Computed values

At the LAK on r²SCAN geometries level, a Ga atom (bonded to 5 O; 3.60 Å from the defect) at an O vacancy (charge 0; the missing O was bonded to 2 In, 1 Ga and 1 Zn; nearest metals In at 2.1 Å, Zn at 2.2 Å, In at 2.3 Å, Ga at 2.4 Å and Zn at 3.3 Å) in am-InGaZnO4 (remark: such values missed their lab check; a learned potential made the glass) shows a ⁷¹Ga quadrupolar coupling constant C_Q of -16.4 MHz.
At the HSE06 on r²SCAN geometries level, a Ga atom (neighbours O at 1.83, 1.87 and 1.91 Å; H at 1.54 Å; nearest metal Ga at 3.10 Å; 1.54 Å from the defect) at interstitial H (charge -1; as H on metal; nearest metals Ga at 1.5 Å, Ga at 1.9 Å, Ga at 2.9 Å, Ga at 3.2 Å and Ga at 3.3 Å) in am-Ga2O3 (remark: such values missed their lab check; a learned potential made the glass; usually not the lowest form at this charge) shows a ⁷¹Ga quadrupolar coupling constant C_Q of 26.1 MHz and an asymmetry parameter of the nuclear quadrupole interaction of 0.49.
According to LAK on r²SCAN geometries, a Ga atom (bonded to 4 O at 1.84 to 1.96 Å) in amorphous In-Ga-Zn oxide (In:Ga:Zn = 4:2:3) (defect-free, quenched sample 5) (remark: such values missed their lab check; a learned potential made the glass) has a ⁷¹Ga quadrupolar coupling constant C_Q of 14.5 MHz.